Calculated properties

S3 Ta1 Te1 W1 (P3m1, trigonal), neutral vacant Te site (Vac_Te), 24-atom cell, from the pure elements / r2SCAN+D3(BJ) / defect formation enthalpy ΔHf: 2.17 eV